First-principles data

With r²SCAN on HSE06 geometries, we obtain for a defect pair of a silver-on-zinc substitution and a fluorine-on-oxygen substitution in wurtzite zinc(II) oxide (charge +1, spin 1/2, about Cs symmetry, nucleus: F with 3 Zn at 2.08 to 2.11 Å, part of the defect, 2.58 Å from the atom with the most spin) a net spin on the atom (in its Voronoi cell) of -0.002 electrons. Calculations on a cobalt-on-titanium substitution in rutile titania (charge +1, spin 1, about C1 symmetry, nucleus: Co with 6 O at 1.81 to 1.92 Å, part of the defect, 1.81 Å from the atom with the most spin) with HSE (remark: this charge is never the stable one) yield a net spin on the atom (in its Voronoi cell) of 0.303 electrons, a net s spin on the atom (in its PAW sphere) of -0.005 electrons, a net p spin on the atom (in its PAW sphere) of -0.010 electrons and a net d spin on the atom (in its PAW sphere) of 0.296 electrons. Calculations on a chromium-on-silicon substitution in zincblende Si0.5Ge0.5 (an ordered alloy, charge -1, spin 3/2, about C3v symmetry, nucleus: Cr with 4 Ge at 2.45 to 2.46 Å, part of the defect and with the most spin) with HSE (remark: may be spin-contaminated) yield a net spin on the atom (in its Voronoi cell) of 3.696 electrons, a net s spin on the atom (in its PAW sphere) of 0.044 electrons, a net p spin on the atom (in its PAW sphere) of 0.011 electrons and a net d spin on the atom (in its PAW sphere) of 3.398 electrons. With PBEsol on HSE06 geometries, we obtain for a defect pair of a nitrogen-on-oxygen substitution and a scandium-on-zirconium substitution in monoclinic zirconium oxide (charge -1, spin 1/2, on the O site with 4 Zr at a mean 2.21 Å, about C1 symmetry, nucleus: Sc with 6 O at 2.03 to 2.26 Å and 1 N at 2.56 Å, part of the defect, 2.56 Å from the atom with the most spin) (remark: this charge is never the stable one) a net spin on the atom (in its Voronoi cell) of 0.023 electrons. With HSE, we obtain for a defect pair of a lutetium-on-hafnium substitution and a zirconium-on-hafnium substitution in monoclinic hafnium dioxide (charge +1, spin 1, about C1 symmetry, nucleus: Lu with 7 O at 2.13 to 2.43 Å, part of the defect, 2.25 Å from the atom with the most spin) a net spin on the atom (in its Voronoi cell) of 0.006 electrons, a net s spin on the atom (in its PAW sphere) of -0.002 electrons, a net p spin on the atom (in its PAW sphere) of 0.002 electrons, a net d spin on the atom (in its PAW sphere) of -0.004 electrons and a net f spin on the atom (in its PAW sphere) of 0.011 electrons. Calculations on a defect pair of a scandium-on-silicon substitution and an oxygen interstitial in 4H-carborundum (4H polytype, charge 0, spin 1/2, on the quasi-cubic site of Si, about Cs symmetry, nucleus: Si with 1 O at 1.66 Å and 3 C at 1.84 to 1.86 Å, 2.66 Å from the atom with the most spin) with PBEsol on HSE06 geometries yield a net spin on the atom (in its Voronoi cell) of 0.014 electrons. Calculations on a defect pair of a carbon-on-silicon substitution and a titanium-on-silicon substitution in β-trisilicon tetranitride [P63/m] (charge +1, spin 1/2, about C1 symmetry, nucleus: Si with 4 N at 1.72 to 1.73 Å, 1.72 Å from the atom with the most spin, the higher in isotropic coupling's size of 2 such) with HSE yield a net spin on the atom (in its Voronoi cell) of 0.008 electrons, a net s spin on the atom (in its PAW sphere) of -0.004 electrons, a net p spin on the atom (in its PAW sphere) of -0.006 electrons and a net d spin on the atom (in its PAW sphere) of 0.009 electrons. Calculations on substitutional technetium in cubic diamond (carbon) (charge 0, spin 1/2, about D2d symmetry, nucleus: C with 4 C at 1.53 to 1.55 Å, 4.38 Å from the atom with the most spin, mean of 4 alike) with r²SCAN on HSE06 geometries yield a net spin on the atom (in its Voronoi cell) of 0.000 electrons. Calculations on Au on Ga's site in beta-Ga2O3 [C2/m] (charge +1, spin 1/2, on the Ga site with 6 O at a mean 2.00 Å, about C1 symmetry, nucleus: Au with 6 O at 1.99 to 2.25 Å, part of the defect and with the most spin) with PBEsol on HSE06 geometries yield a net spin on the atom (in its Voronoi cell) of 0.371 electrons. Calculations on a silicon-on-phosphorus substitution in zincblende gallium(III) phosphide (charge 0, spin 1/2, about Cs symmetry, nucleus: P with 4 Ga at 2.35 to 2.38 Å, 3.84 Å from the atom with the most spin) with HSE (remark: probably depends on the cell's size; sensitive to the k-mesh) yield a net spin on the atom (in its Voronoi cell) of 0.028 electrons, a net s spin on the atom (in its PAW sphere) of 0.001 electrons and a net p spin on the atom (in its PAW sphere) of 0.018 electrons. With r²SCAN on HSE06 geometries, we obtain for a defect pair of an aluminum-on-silicon substitution and a hydrogen interstitial in zirconium orthosilicate [I41/amd] (charge -1, spin 1/2, about C1 symmetry, nucleus: Si with 4 O at 1.62 to 1.63 Å, 2.98 Å from the atom with the most spin) (remark: this charge is never the stable one) a net spin on the atom (in its Voronoi cell) of 0.000 electrons. With r²SCAN on HSE06 geometries, we obtain for a defect pair of a nitrogen-on-oxygen substitution and a nitrogen-on-oxygen substitution in indium gallium zinc oxide [P2/m] (Ga and Zn ordered in rows, charge -1, spin 1/2, on the O site with 2 Ga and 2 Zn at a mean 2.03 Å and the O site with 2 Ga and 2 Zn at a mean 2.03 Å, about C1 symmetry, nucleus: O with 2 Ga at 1.87 to 2.19 Å and 2 Zn at 1.97 Å, 2.77 Å from the atom with the most spin) a net spin on the atom (in its Voronoi cell) of 0.032 electrons. Calculations on a defect pair of a beryllium-on-aluminum substitution and a carbon-on-nitrogen substitution in 2H-aluminium nitride (charge -1, spin 1/2, about C3v symmetry, nucleus: C with 3 Al at 1.90 Å, part of the defect and with the most spin) with r²SCAN on HSE06 geometries yield a net spin on the atom (in its Voronoi cell) of 0.649 electrons. Calculations on a defect pair of a germanium-on-lanthanum substitution and an yttrium-on-lanthanum substitution in A-type lanthanum(III) oxide (charge 0, spin 1/2, about Cs symmetry, nucleus: La with 7 O at 2.34 to 2.70 Å, 3.45 Å from the atom with the most spin, mean of 2 alike) with DD-PBE0 on HSE06 geometries (remark: this charge is never the stable one) yield a net spin on the atom (in its Voronoi cell) of 0.005 electrons. With r²SCAN on HSE06 geometries, we obtain for a defect pair of a germanium-on-yttrium substitution and a nitrogen-on-oxygen substitution in C-type yttrium(III) oxide (charge +3, spin 1/2, on the Y site with 6 O at a mean 2.28 Å, about C1 symmetry, nucleus: Y with 6 O at 2.20 to 2.42 Å, 3.27 Å from the atom with the most spin) a net spin on the atom (in its Voronoi cell) of 0.005 electrons. Calculations on a defect pair of a boron-on-silicon substitution and a zirconium-on-silicon substitution in α-quartz silicon dioxide [P3221] (charge 0, spin 1/2, about C1 symmetry, nucleus: Si with 4 O at 1.60 to 1.62 Å, 3.32 Å from the atom with the most spin) with r²SCAN on HSE06 geometries yield a net spin on the atom (in its Voronoi cell) of 0.000 electrons.